Crystal & Space group & Method & Result \\
\hline
YCrGeO$_5$ & Pbam & r²SCAN+U & root mean square displacement (RMSD) of Y along the crystallographic a axis at 298 K 0.063 Å; square root of the b-axis mean-square displacement of Y at 298 K 0.058 Å; √⟨u_c²⟩ of Y at 298 K 0.065 Å; root mean square displacement (RMSD) of Cr along the crystallographic a axis at 298 K 0.057 Å; square root of the b-axis mean-square displacement of Cr at 298 K 0.054 Å; √⟨u_c²⟩ of Cr at 298 K 0.053 Å \\
Ba3MgSb2O9 & P63/mmc & r²SCAN & √⟨u_c²⟩ of O at 298 K 0.093 Å; √⟨u_⊥c²⟩ of O at 298 K 0.094 Å \\
SrTiTeO6 & P-31c & r²SCAN & √⟨u_c²⟩ of O at 298 K 0.094 Å; √⟨u_⊥c²⟩ of O at 298 K 0.090 Å \\
Sr$_2$Sc$_2$(B$_2$O$_5$)(BO$_3$)$_2$ & P-1 & r²SCAN & root mean square displacement (RMSD) of B along the crystallographic a axis at 298 K 0.071 Å; square root of the b-axis mean-square displacement of B at 298 K 0.075 Å; √⟨u_c²⟩ of B at 298 K 0.084 Å; root mean square displacement (RMSD) of O along the crystallographic a axis at 298 K 0.105 Å; square root of the b-axis mean-square displacement of O at 298 K 0.102 Å; √⟨u_c²⟩ of O at 298 K 0.114 Å \\
CuMgRhF6 & P42nm & r²SCAN & √⟨u_c²⟩ of Cu at 298 K 0.090 Å; √⟨u_⊥c²⟩ of Cu at 298 K 0.111 Å; √⟨u_c²⟩ of Mg at 298 K 0.084 Å; √⟨u_⊥c²⟩ of Mg at 298 K 0.092 Å; √⟨u_c²⟩ of Rh at 298 K 0.073 Å; √⟨u_⊥c²⟩ of Rh at 298 K 0.078 Å \\
calcium scandate & Pnma & r²SCAN & root mean square displacement (RMSD) of O along the crystallographic a axis at 298 K 0.076 Å; square root of the b-axis mean-square displacement of O at 298 K 0.069 Å; √⟨u_c²⟩ of O at 298 K 0.073 Å \\
K$_3$Ca$_2$UO$_6$ & C2/m & r²SCAN+U & root mean square displacement (RMSD) of K along the crystallographic a axis at 298 K 0.119 Å; square root of the b-axis mean-square displacement of K at 298 K 0.114 Å; √⟨u_c²⟩ of K at 298 K 0.104 Å; root mean square displacement (RMSD) of Ca along the crystallographic a axis at 298 K 0.073 Å; square root of the b-axis mean-square displacement of Ca at 298 K 0.072 Å; √⟨u_c²⟩ of Ca at 298 K 0.088 Å \\
LaBS3 & Pna21 & r²SCAN & root mean square displacement (RMSD) of S along the crystallographic a axis at 298 K 0.114 Å; square root of the b-axis mean-square displacement of S at 298 K 0.103 Å; √⟨u_c²⟩ of S at 298 K 0.102 Å \\
SrGa$_2$P$_2$ & R-3m & r²SCAN & √⟨u_c²⟩ of Sr at 298 K 0.099 Å; √⟨u_⊥c²⟩ of Sr at 298 K 0.085 Å; √⟨u_c²⟩ of Ga at 298 K 0.083 Å; √⟨u_⊥c²⟩ of Ga at 298 K 0.090 Å; √⟨u_c²⟩ of P at 298 K 0.086 Å; √⟨u_⊥c²⟩ of P at 298 K 0.078 Å \\
InNbO4 & Pnc2 & r²SCAN & root mean square displacement (RMSD) of In along the crystallographic a axis at 298 K 0.062 Å; square root of the b-axis mean-square displacement of In at 298 K 0.067 Å; √⟨u_c²⟩ of In at 298 K 0.068 Å; root mean square displacement (RMSD) of Nb along the crystallographic a axis at 298 K 0.058 Å; square root of the b-axis mean-square displacement of Nb at 298 K 0.059 Å; √⟨u_c²⟩ of Nb at 298 K 0.063 Å \\
KLa$_2$NbO$_6$ & C2/m & r²SCAN & root mean square displacement (RMSD) of K along the crystallographic a axis at 298 K 0.100 Å; square root of the b-axis mean-square displacement of K at 298 K 0.112 Å; √⟨u_c²⟩ of K at 298 K 0.120 Å; root mean square displacement (RMSD) of La along the crystallographic a axis at 298 K 0.070 Å; square root of the b-axis mean-square displacement of La at 298 K 0.069 Å; √⟨u_c²⟩ of La at 298 K 0.073 Å \\
niobium phosphide & I4$_1$md & r²SCAN & √⟨u_c²⟩ of Nb at 298 K 0.052 Å; √⟨u_⊥c²⟩ of Nb at 298 K 0.050 Å; √⟨u_c²⟩ of P at 298 K 0.060 Å; √⟨u_⊥c²⟩ of P at 298 K 0.058 Å \\
Ba$_3$SrSn$_2$ & Ibam & r²SCAN & root mean square displacement (RMSD) of Sn along the crystallographic a axis at 298 K 0.139 Å; square root of the b-axis mean-square displacement of Sn at 298 K 0.118 Å; √⟨u_c²⟩ of Sn at 298 K 0.138 Å \\
Gd$_{11}$Y$_5$O$_{24}$ & C2 & r²SCAN & root mean square displacement (RMSD) of Gd along the crystallographic a axis at 298 K 0.063 Å; square root of the b-axis mean-square displacement of Gd at 298 K 0.063 Å; √⟨u_c²⟩ of Gd at 298 K 0.063 Å; root mean square displacement (RMSD) of Y along the crystallographic a axis at 298 K 0.065 Å; square root of the b-axis mean-square displacement of Y at 298 K 0.066 Å; √⟨u_c²⟩ of Y at 298 K 0.066 Å \\
alpha-LiSiON & - & r²SCAN & root mean square displacement (RMSD) of Li along the crystallographic a axis at 298 K 0.103 Å; square root of the b-axis mean-square displacement of Li at 298 K 0.100 Å; √⟨u_c²⟩ of Li at 298 K 0.113 Å; root mean square displacement (RMSD) of Si along the crystallographic a axis at 298 K 0.055 Å; square root of the b-axis mean-square displacement of Si at 298 K 0.060 Å; √⟨u_c²⟩ of Si at 298 K 0.054 Å \\
CaZn$_{11}$ & I4$_1$/amd & r²SCAN & √⟨u_c²⟩ of Ca at 298 K 0.094 Å; √⟨u_⊥c²⟩ of Ca at 298 K 0.098 Å; √⟨u_c²⟩ of Zn at 298 K 0.096 Å; √⟨u_⊥c²⟩ of Zn at 298 K 0.101 Å \\